Calculated properties

When TiBr<sub>4</sub> adsorbate on Al-terminated γ-TiAl (110) is calculated with RPBE//rev-vdW-DF2 (remark: the same calculation in rev-vdW-DF2 missed its lab check on binding energies), the harmonic free energy of adsorption at 10 Pa (200 °C) is 0.18 eV, the harmonic free energy of adsorption at 10 Pa (300 °C) is 0.45 eV and the harmonic free energy of adsorption at 10 Pa (400 °C) is 0.72 eV.

When CH<sub>3</sub>CHCH<sub>2</sub> on Ru(10-11) is calculated with r2SCAN+rVV10//rev-vdW-DF2 (remark: the same calculation in rev-vdW-DF2 missed its lab check on binding energies), the harmonic free energy of adsorption at 10 Pa (200 °C) is -0.66 eV, the harmonic free energy of adsorption at 10 Pa (300 °C) is -0.39 eV and the harmonic free energy of adsorption at 10 Pa (400 °C) is -0.12 eV.

We ran r2SCAN+rVV10//rev-vdW-DF2 on SiHI<sub>3</sub>* on Si-terminated t-MoSi<sub>2</sub>(112) (remark: the same calculation in rev-vdW-DF2 missed its lab check on binding energies; a pose with a barely broken bond is lower; some starts fell apart, so it may be short-lived) and found that its harmonic free energy of adsorption at 10 Pa (200 °C) is 0.57 eV, its harmonic free energy of adsorption at 10 Pa (300 °C) is 0.84 eV and its harmonic free energy of adsorption at 10 Pa (400 °C) is 1.10 eV.

We ran RPBE//rev-vdW-DF2 on CH<sub>2</sub>CHCCH on Mo(111) (remark: the same calculation in rev-vdW-DF2 missed its lab check on binding energies) and found that its harmonic free energy of adsorption at 10 Pa (200 °C) is -1.32 eV, its harmonic free energy of adsorption at 10 Pa (300 °C) is -1.02 eV and its harmonic free energy of adsorption at 10 Pa (400 °C) is -0.72 eV.

We ran r2SCAN+rVV10//rev-vdW-DF2 on AlH(CH<sub>3</sub>)Cl adsorbed on the Al-terminated RuAl(100) surface (remark: the same calculation in rev-vdW-DF2 missed its lab check on binding energies) and found that its harmonic free energy of adsorption at 10 Pa (200 °C) is -1.08 eV, its harmonic free energy of adsorption at 10 Pa (300 °C) is -0.80 eV and its harmonic free energy of adsorption at 10 Pa (400 °C) is -0.52 eV.

We ran rev-vdW-DF2 on the C<sub>2</sub>H<sub>6</sub> adsorbate on the Al/Ni-terminated NiAl(110) facet (remark: this method missed its lab check on binding energies) and found that its harmonic free energy of adsorption at 10 Pa (200 °C) is 0.75 eV, its harmonic free energy of adsorption at 10 Pa (300 °C) is 0.93 eV and its harmonic free energy of adsorption at 10 Pa (400 °C) is 1.11 eV.

We ran optB88-vdW//rev-vdW-DF2 on CH<sub>3</sub>OH on (010)-oriented ScSi with a mixed Sc/Si terminating layer (crystal axes chosen so that c < a < b) (remark: the same calculation in rev-vdW-DF2 missed its lab check on binding energies; the program warned about an electronic state) and found that its harmonic free energy of adsorption at 10 Pa (200 °C) is 0.16 eV, its harmonic free energy of adsorption at 10 Pa (300 °C) is 0.39 eV and its harmonic free energy of adsorption at 10 Pa (400 °C) is 0.62 eV.

We ran optB88-vdW//rev-vdW-DF2 on SiI3N(CH3)2 adsorbed on Si-terminated C54-TiSi2(111) (remark: the same calculation in rev-vdW-DF2 missed its lab check on binding energies) and found that its harmonic free energy of adsorption at 10 Pa (200 °C) is 0.46 eV, its harmonic free energy of adsorption at 10 Pa (300 °C) is 0.75 eV and its harmonic free energy of adsorption at 10 Pa (400 °C) is 1.05 eV.

When C<sub>6</sub>H<sub>6</sub> on Cu(111) is calculated with optB88-vdW//rev-vdW-DF2 (remark: the same calculation in rev-vdW-DF2 missed its lab check on binding energies), the harmonic free energy of adsorption at 10 Pa (200 °C) is 0.41 eV, the harmonic free energy of adsorption at 10 Pa (300 °C) is 0.63 eV and the harmonic free energy of adsorption at 10 Pa (400 °C) is 0.84 eV.

We ran rev-vdW-DF2 on cyclo[CH(SiI3)CHCHCHCH] adsorbed on Ru/Si-terminated CsCl-type RuSi(110) (remark: this method missed its lab check on binding energies) and found that its harmonic free energy of adsorption at 10 Pa (200 °C) is 0.00 eV, its harmonic free energy of adsorption at 10 Pa (300 °C) is 0.32 eV and its harmonic free energy of adsorption at 10 Pa (400 °C) is 0.65 eV.

We ran optB88-vdW//rev-vdW-DF2 on Si<sub>2</sub>H<sub>6</sub> adsorbed on the Si-terminated CoSi<sub>2</sub>(111) surface (remark: the same calculation in rev-vdW-DF2 missed its lab check on binding energies; an adsorbed state has a lower form, perhaps behind a barrier) and found that its harmonic free energy of adsorption at 10 Pa (200 °C) is 0.66 eV, its harmonic free energy of adsorption at 10 Pa (300 °C) is 0.87 eV and its harmonic free energy of adsorption at 10 Pa (400 °C) is 1.08 eV.

We ran optB88-vdW//rev-vdW-DF2 on cyclo[CH(SiI<sub>3</sub>)CHCHCHCH]* on Si-terminated PtSi(011) (lattice axes b < a < c) (remark: the same calculation in rev-vdW-DF2 missed its lab check on binding energies) and found that its harmonic free energy of adsorption at 10 Pa (200 °C) is -0.81 eV, its harmonic free energy of adsorption at 10 Pa (300 °C) is -0.48 eV and its harmonic free energy of adsorption at 10 Pa (400 °C) is -0.15 eV.

We ran rev-vdW-DF2 on the N(CH<sub>3</sub>)<sub>3</sub> adsorbate on the Al/Co-terminated CoAl(110) facet (remark: this method missed its lab check on binding energies) and found that its harmonic free energy of adsorption at 10 Pa (200 °C) is 0.34 eV, its harmonic free energy of adsorption at 10 Pa (300 °C) is 0.59 eV and its harmonic free energy of adsorption at 10 Pa (400 °C) is 0.83 eV.

We ran optB88-vdW//rev-vdW-DF2 on NbF<sub>4</sub> adsorbed on the Si-terminated NbSi<sub>2</sub>(10-12) surface (remark: the same calculation in rev-vdW-DF2 missed its lab check on binding energies; some starts fell apart, so it may be short-lived) and found that its harmonic free energy of adsorption at 10 Pa (200 °C) is -0.83 eV, its harmonic free energy of adsorption at 10 Pa (300 °C) is -0.56 eV and its harmonic free energy of adsorption at 10 Pa (400 °C) is -0.29 eV.

When Cu(iPr-amd) adsorbed on Al-terminated θ-CuAl2(001) (iPr-amd: N,N'-diisopropylacetamidinate) is calculated with RPBE//rev-vdW-DF2 (remark: the same calculation in rev-vdW-DF2 missed its lab check on binding energies), the harmonic free energy of adsorption at 10 Pa (200 °C) is -1.25 eV, the harmonic free energy of adsorption at 10 Pa (300 °C) is -0.93 eV and the harmonic free energy of adsorption at 10 Pa (400 °C) is -0.62 eV.

We ran RPBE//rev-vdW-DF2 on AlBr2I adsorbed on Al/Sc-terminated Al3Sc(111) (remark: the same calculation in rev-vdW-DF2 missed its lab check on binding energies; some starts fell apart, so it may be short-lived) and found that its harmonic free energy of adsorption at 10 Pa (200 °C) is 0.11 eV, its harmonic free energy of adsorption at 10 Pa (300 °C) is 0.37 eV and its harmonic free energy of adsorption at 10 Pa (400 °C) is 0.63 eV.